Computed values

Calculations on an isolated pair of neutral P and Ru atoms (lowest electronic state found, relative to the separate atoms) with scalar-relativistic MP2 (remark: not checked against measurements) yield an interatomic potential energy U(r) at r = 1.8 Å of -3.790 eV.
With scalar-relativistic MP2, we obtain for a neutral Sc atom interacting with a neutral Y atom in vacuum (lowest electronic state found, relative to the separated-atom limit) (remark: not checked against measurements; less sure, as one determinant describes the pair poorly) an interatomic potential energy U(r) at r = 2.4 Å of 0.359 eV.
Calculations on a neutral S atom interacting with a neutral Pt atom in vacuum (lowest electronic state found, relative to the separated-atom limit) with scalar-relativistic CCSD(T) (remark: not checked against measurements; lacks spin-orbit coupling, which matters here) yield an interatomic potential energy U(r) at r = 1 Å of 128.1 eV, an interatomic potential energy U(r) at r = 1.1 Å of 77.35 eV, an interatomic potential energy U(r) at r = 1.2 Å of 46.32 eV, an interatomic potential energy U(r) at r = 1.3 Å of 26.92 eV, an interatomic potential energy U(r) at r = 1.4 Å of 14.58 eV and an interatomic potential energy U(r) at r = 1.5 Å of 6.725 eV.
With scalar-relativistic CCSD(T), we obtain for an isolated pair of neutral Kr and Cs atoms (lowest electronic state found, relative to the separate atoms) (remark: not checked against measurements) an interatomic potential energy U(r) at r = 1.5 Å of 51.59 eV, an interatomic potential energy U(r) at r = 1.6 Å of 38.23 eV, an interatomic potential energy U(r) at r = 1.8 Å of 21.25 eV, an interatomic potential energy U(r) at r = 2 Å of 11.83 eV, an interatomic potential energy U(r) at r = 2.2 Å of 6.525 eV and an interatomic potential energy U(r) at r = 2.4 Å of 3.543 eV.
Calculations on a neutral Cl atom interacting with a neutral Sn atom in vacuum (lowest electronic state found, relative to the separated-atom limit) with scalar-relativistic PBE0 (remark: not checked against measurements) yield an interatomic potential energy U(r) at r = 0.25 Å of 8921.4 eV, an interatomic potential energy U(r) at r = 0.3 Å of 5960.0 eV, an interatomic potential energy U(r) at r = 0.35 Å of 4070.4 eV, an interatomic potential energy U(r) at r = 0.4 Å of 2853.8 eV, an interatomic potential energy U(r) at r = 0.45 Å of 2067.5 eV and an interatomic potential energy U(r) at r = 0.5 Å of 1540.9 eV.
Calculations on a neutral Ni atom interacting with a neutral Sr atom in vacuum (lowest electronic state found, relative to the separated-atom limit) with scalar-relativistic MP2 (remark: not checked against measurements) yield an interatomic potential energy U(r) at r = 0.35 Å of 4691.7 eV, an interatomic potential energy U(r) at r = 0.4 Å of 3261.8 eV, an interatomic potential energy U(r) at r = 0.45 Å of 2342.3 eV, an interatomic potential energy U(r) at r = 0.5 Å of 1707.6 eV, an interatomic potential energy U(r) at r = 0.6 Å of 962.5 eV and an interatomic potential energy U(r) at r = 0.7 Å of 540.1 eV.
With scalar-relativistic MP2, we obtain for a neutral Al atom interacting with a neutral Xe atom in vacuum (lowest electronic state found, relative to the separated-atom limit) (remark: not checked against measurements) an interatomic potential energy U(r) at r = 0.4 Å of 2443.1 eV, an interatomic potential energy U(r) at r = 0.45 Å of 1774.2 eV, an interatomic potential energy U(r) at r = 0.8 Å of 304.7 eV, an interatomic potential energy U(r) at r = 0.9 Å of 197.7 eV, an interatomic potential energy U(r) at r = 1 Å of 134.1 eV and an interatomic potential energy U(r) at r = 1.1 Å of 94.34 eV.
Calculations on a neutral Be atom interacting with a neutral Pb atom in vacuum (lowest electronic state found, relative to the separated-atom limit) with scalar-relativistic Hartree-Fock (remark: not checked against measurements) yield an interatomic potential energy U(r) at r = 0.45 Å of 760.2 eV, an interatomic potential energy U(r) at r = 0.5 Å of 567.9 eV, an interatomic potential energy U(r) at r = 0.6 Å of 338.4 eV and an interatomic potential energy U(r) at r = 0.7 Å of 205.9 eV.
Calculations on a neutral Cr atom interacting with a neutral Hf atom in vacuum (lowest electronic state found, relative to the separated-atom limit) with scalar-relativistic PBE0 (remark: not checked against measurements; lacks spin-orbit coupling, which matters here) yield an interatomic potential energy U(r) at r = 1 Å of 120.3 eV, an interatomic potential energy U(r) at r = 1.1 Å of 71.53 eV, an interatomic potential energy U(r) at r = 1.2 Å of 42.45 eV, an interatomic potential energy U(r) at r = 1.3 Å of 24.89 eV, an interatomic potential energy U(r) at r = 1.4 Å of 14.46 eV and an interatomic potential energy U(r) at r = 1.5 Å of 7.928 eV.
With scalar-relativistic PBE0, we obtain for a neutral O atom interacting with a neutral Tl atom in vacuum (lowest electronic state found, relative to the separated-atom limit) (remark: not checked against measurements; lacks spin-orbit coupling, which matters here) an interatomic potential energy U(r) at r = 1.4 Å of 6.834 eV, an interatomic potential energy U(r) at r = 1.5 Å of 2.353 eV, an interatomic potential energy U(r) at r = 1.6 Å of -0.295 eV and an interatomic potential energy U(r) at r = 1.8 Å of -2.585 eV.
With scalar-relativistic r²SCAN, we obtain for a neutral H atom interacting with a neutral Ru atom in vacuum (lowest electronic state found, relative to the separated-atom limit) (remark: not checked against measurements) an interatomic potential energy U(r) at r = 1.2 Å of -0.696 eV and an interatomic potential energy U(r) at r = 1.3 Å of -1.812 eV.
With scalar-relativistic ωB97M-V, we obtain for a neutral Ti atom interacting with a neutral Xe atom in vacuum (lowest electronic state found, relative to the separated-atom limit) (remark: not checked against measurements) an interatomic potential energy U(r) at r = 1.2 Å of 86.65 eV, an interatomic potential energy U(r) at r = 1.3 Å of 60.94 eV, an interatomic potential energy U(r) at r = 1.4 Å of 43.07 eV, an interatomic potential energy U(r) at r = 1.5 Å of 30.38 eV, an interatomic potential energy U(r) at r = 1.6 Å of 21.38 eV and an interatomic potential energy U(r) at r = 1.8 Å of 10.67 eV.
With scalar-relativistic MP2, we obtain for an isolated pair of neutral Zr and Pd atoms (lowest electronic state found, relative to the separate atoms) (remark: not checked against measurements; less sure, as one determinant describes the pair poorly) an interatomic potential energy U(r) at r = 2.2 Å of -2.725 eV.
With scalar-relativistic LDA, we obtain for a neutral S atom interacting with a neutral Bi atom in vacuum (lowest electronic state found, relative to the separated-atom limit) (remark: not checked against measurements) an interatomic potential energy U(r) at r = 0.3 Å of 7792.2 eV, an interatomic potential energy U(r) at r = 0.35 Å of 5268.4 eV, an interatomic potential energy U(r) at r = 0.4 Å of 3672.2 eV, an interatomic potential energy U(r) at r = 0.45 Å of 2620.5 eV, an interatomic potential energy U(r) at r = 0.5 Å of 1915.8 eV and an interatomic potential energy U(r) at r = 0.6 Å of 1095.6 eV.
Calculations on an isolated pair of neutral Ga atoms (lowest electronic state found, relative to the separate atoms) with scalar-relativistic PBE0 (remark: not checked against measurements) yield an interatomic potential energy U(r) at r = 1.2 Å of 39.66 eV, an interatomic potential energy U(r) at r = 1.3 Å of 25.26 eV, an interatomic potential energy U(r) at r = 1.4 Å of 16.10 eV, an interatomic potential energy U(r) at r = 1.5 Å of 10.10 eV, an interatomic potential energy U(r) at r = 1.6 Å of 6.119 eV and an interatomic potential energy U(r) at r = 1.8 Å of 1.651 eV.
With scalar-relativistic PBE0, we obtain for an isolated pair of neutral Na and I atoms (lowest electronic state found, relative to the separate atoms) (remark: not checked against measurements) an interatomic potential energy U(r) at r = 0.5 Å of 1122.1 eV, an interatomic potential energy U(r) at r = 0.6 Å of 655.7 eV, an interatomic potential energy U(r) at r = 0.7 Å of 409.0 eV, an interatomic potential energy U(r) at r = 0.8 Å of 255.1 eV, an interatomic potential energy U(r) at r = 0.9 Å of 158.4 eV and an interatomic potential energy U(r) at r = 1 Å of 100.2 eV.
With scalar-relativistic ωB97M-V, we obtain for a neutral Ag atom interacting with a neutral Os atom in vacuum (lowest electronic state found, relative to the separated-atom limit) (remark: not checked against measurements; lacks spin-orbit coupling, which matters here) an interatomic potential energy U(r) at r = 1.8 Å of 7.490 eV, an interatomic potential energy U(r) at r = 2 Å of 2.299 eV, an interatomic potential energy U(r) at r = 2.2 Å of -0.034 eV and an interatomic potential energy U(r) at r = 2.4 Å of -0.938 eV.
With scalar-relativistic MP2, we obtain for a neutral Na atom interacting with a neutral Al atom in vacuum (lowest electronic state found, relative to the separated-atom limit) (remark: not checked against measurements) an interatomic potential energy U(r) at r = 1.4 Å of 9.237 eV, an interatomic potential energy U(r) at r = 1.5 Å of 7.018 eV, an interatomic potential energy U(r) at r = 1.6 Å of 5.371 eV, an interatomic potential energy U(r) at r = 1.8 Å of 3.115 eV, an interatomic potential energy U(r) at r = 2 Å of 1.655 eV and an interatomic potential energy U(r) at r = 2.2 Å of 0.619 eV.
With scalar-relativistic PBE0, we obtain for a neutral Sr atom interacting with a neutral Ba atom in vacuum (lowest electronic state found, relative to the separated-atom limit) (remark: not checked against measurements) an interatomic potential energy U(r) at r = 2.4 Å of 3.035 eV, an interatomic potential energy U(r) at r = 2.6 Å of 1.823 eV, an interatomic potential energy U(r) at r = 2.8 Å of 1.154 eV, an interatomic potential energy U(r) at r = 3 Å of 0.767 eV, an interatomic potential energy U(r) at r = 3.25 Å of 0.534 eV and an interatomic potential energy U(r) at r = 3.5 Å of 0.324 eV.
Calculations on a neutral He atom interacting with a neutral Zn atom in vacuum (lowest electronic state found, relative to the separated-atom limit) with scalar-relativistic r²SCAN (remark: not checked against measurements) yield an interatomic potential energy U(r) at r = 2 Å of 0.625 eV, an interatomic potential energy U(r) at r = 2.2 Å of 0.381 eV, an interatomic potential energy U(r) at r = 2.4 Å of 0.231 eV, an interatomic potential energy U(r) at r = 2.6 Å of 0.140 eV, an interatomic potential energy U(r) at r = 2.8 Å of 0.085 eV and an interatomic potential energy U(r) at r = 3 Å of 0.052 eV.
With scalar-relativistic CCSD(T), we obtain for a neutral Ge atom interacting with a neutral Os atom in vacuum (lowest electronic state found, relative to the separated-atom limit) (remark: not checked against measurements; lacks spin-orbit coupling, which matters here) an interatomic potential energy U(r) at r = 1 Å of 181.0 eV, an interatomic potential energy U(r) at r = 1.1 Å of 113.3 eV, an interatomic potential energy U(r) at r = 1.2 Å of 71.25 eV, an interatomic potential energy U(r) at r = 1.4 Å of 27.25 eV, an interatomic potential energy U(r) at r = 1.5 Å of 15.64 eV and an interatomic potential energy U(r) at r = 1.6 Å of 8.125 eV.
Calculations on a neutral Y atom interacting with a neutral Pd atom in vacuum (lowest electronic state found, relative to the separated-atom limit) with scalar-relativistic LDA (remark: not checked against measurements) yield an interatomic potential energy U(r) at r = 0.7 Å of 878.7 eV, an interatomic potential energy U(r) at r = 0.8 Å of 525.7 eV, an interatomic potential energy U(r) at r = 0.9 Å of 311.7 eV, an interatomic potential energy U(r) at r = 1 Å of 187.0 eV, an interatomic potential energy U(r) at r = 1.1 Å of 113.7 eV and an interatomic potential energy U(r) at r = 1.2 Å of 69.34 eV.
Calculations on a neutral Ar atom interacting with a neutral Ge atom in vacuum (lowest electronic state found, relative to the separated-atom limit) with scalar-relativistic LDA (remark: not checked against measurements) yield an interatomic potential energy U(r) at r = 1.8 Å of 3.401 eV, an interatomic potential energy U(r) at r = 2 Å of 1.278 eV, an interatomic potential energy U(r) at r = 2.2 Å of 0.330 eV, an interatomic potential energy U(r) at r = 2.4 Å of -0.065 eV, an interatomic potential energy U(r) at r = 2.6 Å of -0.201 eV and an interatomic potential energy U(r) at r = 2.8 Å of -0.220 eV.
With scalar-relativistic ωB97M-V, we obtain for a neutral Cu atom interacting with a neutral Pb atom in vacuum (lowest electronic state found, relative to the separated-atom limit) (remark: not checked against measurements; lacks spin-orbit coupling, which matters here) an interatomic potential energy U(r) at r = 1 Å of 199.4 eV, an interatomic potential energy U(r) at r = 1.1 Å of 125.9 eV, an interatomic potential energy U(r) at r = 1.2 Å of 79.15 eV, an interatomic potential energy U(r) at r = 1.3 Å of 49.95 eV, an interatomic potential energy U(r) at r = 1.4 Å of 31.55 eV and an interatomic potential energy U(r) at r = 1.5 Å of 19.82 eV.